Relaxed structures from a DFT study of Ge on B's site at the B core of the 30° Shockley partial in BAs (F-43m)

They can include metastable forms and reference structures, such as a clean host or a free molecule. Learned potentials proposed many of the starting structures, and made any amorphous part.

The defect in the dipole's cell (As288B287Ge, net moment 1 μB), relaxed in r2SCAN:
576
Lattice="18.0959 -16.6167 0.8433 17.1672 16.6167 -0.6945 0 0 13.5337" pbc="T T T"
As 10.555 7.944 -0.267
B 12.53 8.629 -0.168
B 24.257 8.647 -0.21
B 14.576 3.103 -0.058
As 14.527 5.174 -0.114
As 20.396 5.181 -0.093
B 16.482 5.865 -0.091
B 22.334 5.881 -0.137
As 16.466 7.936 -0.104
As 22.318 7.943 -0.146
B 18.42 8.626 -0.099
As 12.55 10.711 -0.147
As 18.428 10.697 -0.076
B 14.525 11.394 -0.084
B 20.38 11.387 -0.094
As 18.505 2.414 -0.02
B 20.439 3.113 -0.047
As 14.578 13.47 -0.016
As 20.409 13.458 -0.039
B 16.55 14.167 0.009
As 10.888 -0.381 0.143
As 16.662 -0.352 0.086
B 12.792 0.329 0.078
B 18.589 0.342 0.065
B 22.641 -2.415 0.218
B 10.935 -2.465 0.251
As 24.708 -5.863 0.378
B 9.052 -5.288 0.403
As 9.044 -3.262 0.395
As 26.688 -3.028 0.415
As 7.091 -5.925 0.501
B 26.684 -5.141 0.471
B 5.184 -2.468 0.611
As 5.246 -0.368 0.75
B 28.739 -2.438 0.757
B 3.353 0.348 0.825
As 34.776 -0.355 0.974
B 32.862 0.354 1.02
As 3.552 2.431 1.007
As 29.062 -0.394 1.06
B 5.558 3.105 1.084
As 5.598 5.184 1.157
B 29.155 3.227 1.277
As 29.162 5.269 1.317
B 7.583 5.85 1.319
As 27.191 2.723 1.43
B 25.247 5.922 1.446
B 9.567 8.654 1.391
As 9.645 2.359 1.496
As 11.565 5.165 1.495
As 23.318 5.2 1.542
As 13.518 7.939 1.541
As 25.239 7.971 1.452
As 21.428 2.423 1.646
B 11.606 3.086 1.563
B 23.353 3.132 1.582
As 17.469 5.175 1.61
B 13.529 5.862 1.558
B 19.415 5.867 1.6
As 19.396 7.934 1.588
B 15.483 8.628 1.583
B 21.342 8.625 1.559
As 15.498 10.703 1.609
As 21.344 10.688 1.578
B 17.46 11.393 1.627
As 25.168 -0.411 1.714
B 21.52 0.351 1.729
As 15.574 2.411 1.66
B 17.517 3.105 1.659
As 17.503 13.467 1.688
B 19.46 14.164 1.679
B 17.755 -13.474 1.845
As 8.079 -0.561 1.845
As 13.752 -0.36 1.798
As 19.591 -0.35 1.761
B 9.89 0.31 1.811
B 15.68 0.34 1.766
As 15.797 -14.171 1.852
As 17.8 -11.403 1.906
B 19.762 -10.716 1.924
As 19.776 -8.644 1.949
B 15.872 -7.938 1.944
As 15.852 -5.873 1.933
B 17.798 -5.184 1.922
As 11.911 -3.139 1.945
As 17.749 -3.114 1.872
B 13.838 -2.432 1.883
B 19.692 -2.422 1.87
B 13.933 -10.679 1.955
As 13.928 -8.622 1.974
B 21.739 -7.962 1.992
As 21.725 -5.889 1.973
B 11.947 -5.207 1.987
B 23.683 -5.205 2.036
As 23.632 -3.14 1.966
B 25.58 -2.427 2.016
As 25.695 -8.668 2.139
B 10.026 -7.977 2.075
As 10.017 -5.929 2.082
B 8.068 -2.563 2.094
As 27.678 -5.862 2.21
B 6.119 -5.246 2.218
Ge 27.195 0.52 2.19
As 6.13 -3.194 2.257
B 29.668 -5.21 2.382
B 6.337 0.315 2.443
As 29.717 -3.135 2.46
B 31.718 -2.446 2.532
As 2.388 -0.359 2.5
B 0.471 0.35 2.549
As 31.928 -0.357 2.712
B 30.05 0.346 2.794
As 6.556 2.382 2.773
As 30.082 2.461 2.923
B 28.174 5.93 3.037
B 8.578 3.026 3.091
As 8.579 5.134 3.056
As 26.203 5.315 3.146
As 10.555 7.946 3.118
B 26.204 3.307 3.159
B 10.555 5.849 3.15
B 22.34 5.878 3.246
As 22.321 7.941 3.237
B 12.53 8.63 3.218
B 24.264 8.635 3.174
As 12.548 10.713 3.243
As 12.622 2.397 3.303
As 24.321 2.458 3.276
B 14.573 3.101 3.327
B 20.447 3.11 3.337
As 14.525 5.173 3.27
As 20.401 5.179 3.291
B 16.481 5.864 3.292
As 16.466 7.936 3.279
B 18.421 8.627 3.284
As 18.43 10.698 3.307
B 14.524 11.395 3.305
B 20.383 11.389 3.288
As 20.419 13.462 3.341
B 18.608 0.343 3.447
B 24.328 0.361 3.418
As 18.511 2.414 3.362
As 14.573 13.47 3.378
B 16.546 14.167 3.399
As 18.707 -14.177 3.524
B 20.683 -13.48 3.549
As 10.827 -0.385 3.541
As 16.677 -0.352 3.466
As 22.444 -0.344 3.475
B 12.755 0.327 3.475
B 14.854 -13.462 3.572
As 14.885 -11.391 3.628
As 20.736 -11.408 3.616
B 16.835 -10.706 3.609
As 16.843 -8.635 3.632
B 18.797 -7.949 3.637
As 18.78 -5.878 3.624
B 14.87 -5.188 3.625
B 20.734 -5.192 3.646
As 14.825 -3.12 3.578
As 20.684 -3.12 3.59
B 10.925 -2.456 3.638
B 16.76 -2.423 3.552
B 22.631 -2.418 3.615
B 22.713 -10.729 3.68
As 11.006 -8.642 3.746
As 22.732 -8.647 3.701
B 12.948 -7.945 3.679
As 12.931 -5.884 3.669
B 24.707 -7.961 3.798
As 24.707 -5.866 3.764
B 9.038 -5.247 3.79
As 9.018 -3.19 3.786
As 26.691 -3.04 3.806
As 7.092 -5.926 3.884
B 26.685 -5.147 3.853
B 5.202 -2.469 3.992
B 28.735 -2.402 4.141
As 5.317 -0.38 4.114
B 3.397 0.341 4.189
B 27.22 0.555 4.291
As 34.764 -0.356 4.384
B 32.847 0.354 4.441
As 3.56 2.426 4.384
As 29.019 -0.333 4.466
B 5.562 3.102 4.458
As 5.6 5.182 4.537
B 29.14 3.195 4.652
As 29.149 5.243 4.698
B 7.585 5.849 4.701
As 27.211 2.547 4.76
B 9.566 8.656 4.775
As 9.626 2.352 4.88
B 11.596 3.079 4.947
As 11.56 5.161 4.879
As 23.316 5.2 4.935
B 13.527 5.858 4.941
B 25.243 5.932 4.866
As 13.518 7.936 4.924
As 25.237 7.977 4.858
B 21.341 8.623 4.941
As 15.577 2.411 5.041
As 21.424 2.422 5.039
B 17.519 3.105 5.041
B 23.351 3.131 4.977
As 17.47 5.175 4.992
B 19.415 5.866 4.981
As 19.396 7.934 4.97
B 15.484 8.625 4.966
As 15.5 10.699 4.992
As 21.342 10.685 4.962
B 17.463 11.391 5.009
As 25.484 -0.299 5.058
B 15.686 0.34 5.141
B 21.494 0.349 5.149
As 17.509 13.464 5.069
B 19.466 14.163 5.059
As 15.792 -14.171 5.246
B 17.752 -13.472 5.233
As 13.764 -0.36 5.168
As 19.576 -0.351 5.168
B 9.806 0.301 5.213
As 17.8 -11.401 5.292
B 13.922 -10.692 5.338
B 19.763 -10.712 5.309
As 19.78 -8.637 5.333
B 15.868 -7.943 5.329
As 15.849 -5.876 5.318
B 17.795 -5.186 5.307
As 11.914 -3.139 5.322
As 17.745 -3.116 5.258
As 23.67 -3.091 5.348
B 13.84 -2.432 5.262
B 19.687 -2.423 5.259
As 13.923 -8.631 5.359
B 21.746 -7.951 5.376
As 21.737 -5.872 5.358
B 11.948 -5.207 5.368
B 23.704 -5.174 5.419
B 25.638 -2.361 5.399
As 25.696 -8.668 5.523
B 10.026 -7.977 5.455
As 10.019 -5.931 5.453
B 8.05 -2.559 5.525
As 27.675 -5.859 5.597
B 6.115 -5.251 5.602
As 6.122 -3.2 5.648
B 29.66 -5.196 5.767
As 8.052 -0.556 5.807
B 6.249 0.329 5.847
As 29.698 -3.112 5.851
B 31.698 -2.437 5.921
As 2.413 -0.359 5.87
B 0.5 0.349 5.922
As 31.834 -0.345 6.121
B 29.899 0.383 6.222
As 6.537 2.389 6.162
As 30.045 2.466 6.322
As 8.576 5.133 6.441
B 28.175 5.914 6.42
B 8.572 3.027 6.477
B 26.256 3.143 6.532
As 26.236 5.22 6.518
B 10.554 5.848 6.534
As 10.555 7.945 6.5
B 22.333 5.88 6.631
As 22.317 7.943 6.621
B 12.53 8.63 6.598
B 24.256 8.65 6.559
As 12.549 10.713 6.62
As 12.627 2.399 6.683
As 18.505 2.414 6.747
As 24.341 2.446 6.661
B 14.576 3.102 6.709
B 20.44 3.113 6.721
As 14.527 5.174 6.652
As 20.395 5.181 6.675
B 16.482 5.864 6.675
As 16.466 7.936 6.662
B 18.421 8.626 6.667
As 18.429 10.697 6.691
B 14.526 11.394 6.683
B 20.38 11.386 6.672
As 20.411 13.458 6.727
As 22.541 -0.339 6.829
B 12.791 0.329 6.845
B 18.586 0.342 6.836
B 24.486 0.384 6.763
As 14.577 13.469 6.752
B 16.551 14.166 6.776
As 18.717 -14.177 6.904
B 20.691 -13.48 6.929
B 16.754 -2.424 6.936
As 10.888 -0.381 6.909
As 16.661 -0.353 6.854
B 14.835 -13.467 6.962
As 14.877 -11.396 7.014
As 20.74 -11.407 6.998
B 16.831 -10.707 6.993
As 16.843 -8.636 7.016
B 18.798 -7.947 7.02
As 18.784 -5.875 7.007
B 14.865 -5.189 7.009
B 20.74 -5.185 7.029
As 14.82 -3.121 6.962
As 20.695 -3.111 6.971
B 10.934 -2.464 7.018
B 22.648 -2.41 6.994
B 22.716 -10.729 7.062
As 11.001 -8.648 7.129
As 22.735 -8.645 7.084
B 12.943 -7.95 7.063
As 12.926 -5.886 7.053
As 24.709 -5.859 7.148
B 24.708 -7.956 7.18
B 9.052 -5.288 7.17
B 26.682 -5.137 7.24
As 9.044 -3.262 7.162
As 26.688 -3.024 7.196
As 7.09 -5.924 7.268
B 5.185 -2.467 7.377
B 28.71 -2.377 7.541
As 5.248 -0.368 7.515
B 3.357 0.349 7.591
As 34.782 -0.356 7.742
B 32.872 0.353 7.791
As 3.553 2.432 7.773
As 28.86 -0.296 7.923
B 5.559 3.106 7.85
As 5.599 5.185 7.924
B 29.117 3.189 8.061
As 29.142 5.238 8.089
B 7.584 5.851 8.085
B 25.245 5.926 8.215
As 25.237 7.973 8.22
B 9.568 8.656 8.157
As 9.645 2.359 8.262
As 27.182 2.53 8.257
B 11.606 3.086 8.329
As 11.565 5.165 8.261
As 23.317 5.201 8.31
B 13.53 5.861 8.324
As 13.519 7.938 8.306
B 15.484 8.627 8.35
B 21.341 8.626 8.325
As 21.344 10.688 8.344
As 15.573 2.411 8.426
As 21.428 2.424 8.414
B 17.516 3.105 8.425
B 23.352 3.134 8.353
As 17.468 5.175 8.376
B 19.414 5.868 8.366
As 19.396 7.935 8.355
As 15.499 10.701 8.374
B 17.461 11.392 8.393
B 19.462 14.163 8.445
As 19.591 -0.349 8.529
As 25.394 -0.295 8.527
B 15.676 0.34 8.533
B 21.521 0.351 8.499
As 17.505 13.466 8.454
As 15.801 -14.172 8.621
B 17.757 -13.472 8.612
As 17.748 -3.115 8.639
B 13.837 -2.432 8.649
B 19.692 -2.421 8.637
As 8.079 -0.56 8.611
As 13.75 -0.36 8.564
B 9.89 0.31 8.577
As 17.802 -11.401 8.673
B 13.917 -10.695 8.724
B 19.765 -10.712 8.691
As 13.921 -8.633 8.742
As 19.781 -8.638 8.716
B 15.867 -7.943 8.712
As 15.85 -5.876 8.7
As 21.736 -5.874 8.741
B 17.796 -5.185 8.689
As 11.91 -3.139 8.711
As 23.663 -3.096 8.734
B 10.025 -7.976 8.842
B 21.745 -7.952 8.759
As 10.017 -5.929 8.848
B 11.946 -5.207 8.754
B 23.699 -5.176 8.804
B 25.617 -2.359 8.791
As 25.696 -8.666 8.906
B 8.068 -2.563 8.86
B 27.166 0.575 8.94
As 27.679 -5.86 8.975
B 6.118 -5.244 8.984
As 6.13 -3.192 9.024
B 29.666 -5.199 9.142
As 29.711 -3.118 9.215
B 6.338 0.315 9.21
B 31.715 -2.443 9.293
As 2.393 -0.359 9.266
B 0.48 0.349 9.312
As 31.913 -0.356 9.46
B 30.035 0.35 9.536
As 6.556 2.382 9.54
As 30.087 2.455 9.69
As 8.579 5.133 9.822
B 28.169 5.929 9.8
B 8.579 3.026 9.858
B 26.205 3.296 9.903
As 26.205 5.302 9.898
B 10.555 5.849 9.917
As 10.555 7.945 9.884
B 24.262 8.641 9.937
As 24.323 2.462 10.045
As 14.525 5.173 10.036
B 22.337 5.881 10.011
As 16.465 7.936 10.046
As 22.319 7.943 10.003
B 12.531 8.629 9.981
As 12.549 10.711 10.001
As 12.621 2.398 10.07
As 18.509 2.414 10.128
B 14.573 3.101 10.094
B 20.443 3.112 10.101
As 20.398 5.181 10.056
B 16.481 5.864 10.059
B 18.42 8.627 10.051
As 18.43 10.698 10.074
B 14.524 11.394 10.068
B 20.383 11.389 10.055
As 14.574 13.47 10.136
As 20.419 13.462 10.109
As 16.672 -0.352 10.231
As 22.468 -0.337 10.224
B 12.754 0.328 10.242
B 18.601 0.343 10.209
B 24.354 0.371 10.158
B 16.547 14.166 10.163
As 18.711 -14.176 10.29
B 14.854 -13.462 10.338
B 20.686 -13.478 10.316
As 14.824 -3.12 10.344
B 16.758 -2.423 10.317
As 10.827 -0.385 10.308
As 14.885 -11.393 10.393
As 20.738 -11.406 10.383
B 16.835 -10.705 10.375
B 22.714 -10.727 10.446
As 16.844 -8.635 10.398
B 12.946 -7.946 10.445
B 18.798 -7.947 10.403
As 12.93 -5.885 10.435
As 18.783 -5.876 10.39
B 14.869 -5.188 10.391
B 20.737 -5.187 10.412
As 20.69 -3.115 10.355
B 10.925 -2.456 10.405
B 22.636 -2.408 10.377
As 11.005 -8.644 10.51
As 22.734 -8.644 10.467
As 24.712 -5.859 10.529
B 24.708 -7.956 10.563
As 7.091 -5.923 10.65
B 9.038 -5.245 10.557
B 26.689 -5.142 10.619
As 9.018 -3.188 10.553
As 26.702 -3.036 10.566
B 5.202 -2.468 10.76
B 27.231 0.57 10.769
B 28.739 -2.398 10.9
As 5.318 -0.38 10.882
B 3.398 0.341 10.957
As 34.768 -0.356 11.14
As 28.994 -0.321 11.167
B 32.855 0.353 11.182
As 3.561 2.426 11.151
B 5.562 3.102 11.225
As 5.601 5.182 11.303
B 29.138 3.201 11.404
As 27.216 2.525 11.474
As 29.149 5.246 11.458
B 7.585 5.848 11.467
B 9.566 8.655 11.541
As 9.626 2.352 11.647
As 11.56 5.161 11.646
B 25.239 5.94 11.61
As 25.235 7.981 11.616
B 11.596 3.079 11.714
B 23.344 3.137 11.735
As 23.313 5.205 11.698
B 13.527 5.859 11.708
B 19.415 5.867 11.748
As 13.518 7.937 11.689
As 19.395 7.934 11.738
B 15.484 8.625 11.733
B 21.341 8.624 11.708
As 21.341 10.686 11.729
As 25.518 -0.283 11.774
As 15.576 2.411 11.808
As 21.42 2.425 11.801
B 17.518 3.105 11.807
As 17.469 5.175 11.759
As 15.5 10.7 11.758
B 17.462 11.391 11.776
As 17.508 13.465 11.835
B 19.465 14.163 11.826
As 13.763 -0.36 11.935
As 19.571 -0.35 11.923
B 15.686 0.34 11.907
B 21.485 0.352 11.888
As 15.797 -14.171 12.006
B 17.755 -13.472 11.999
As 17.745 -3.116 12.023
B 13.84 -2.432 12.029
B 19.686 -2.422 12.02
B 9.806 0.301 11.981
As 17.802 -11.4 12.057
B 13.922 -10.69 12.101
B 19.764 -10.711 12.075
As 13.923 -8.629 12.124
As 19.781 -8.637 12.099
B 21.747 -7.95 12.142
B 15.869 -7.942 12.094
As 15.849 -5.875 12.083
As 21.739 -5.871 12.123
B 11.948 -5.206 12.133
B 17.795 -5.186 12.072
As 11.914 -3.139 12.089
As 23.675 -3.086 12.109
B 25.641 -2.348 12.149
B 10.025 -7.975 12.218
As 10.018 -5.929 12.219
B 23.705 -5.171 12.183
As 25.696 -8.669 12.288
B 8.05 -2.559 12.293
As 27.676 -5.862 12.359
B 6.115 -5.25 12.369
As 6.121 -3.2 12.416
B 29.664 -5.208 12.525
As 29.71 -3.132 12.594
As 8.052 -0.556 12.577
As 2.41 -0.359 12.636
B 6.248 0.329 12.615
B 31.703 -2.441 12.679
B 0.496 0.349 12.686
As 31.852 -0.346 12.852
B 29.928 0.393 12.9
As 6.536 2.389 12.929
As 30.051 2.475 13.067
B 8.572 3.027 13.244
B 26.241 3.168 13.23
As 8.576 5.133 13.208
B 28.178 5.921 13.177
As 26.23 5.241 13.257
B 10.553 5.848 13.301
As 24.335 2.451 13.416
B 24.449 0.386 13.46
As 12.627 2.399 13.45
As 22.509 -0.339 13.564
As 18.716 -14.177 13.671
B 14.84 -13.464 13.723
B 20.69 -13.48 13.696
As 14.82 -3.12 13.728
As 20.689 -3.114 13.734
B 16.755 -2.424 13.702
As 14.881 -11.392 13.776
As 20.739 -11.408 13.764
B 16.833 -10.706 13.758
B 22.716 -10.731 13.828
As 16.844 -8.635 13.781
As 22.733 -8.647 13.849
B 12.945 -7.947 13.828
B 18.798 -7.948 13.786
As 12.926 -5.884 13.819
As 18.783 -5.876 13.772
B 14.867 -5.188 13.775
B 20.738 -5.188 13.793
As 11.001 -8.643 13.892
B 24.708 -7.959 13.945
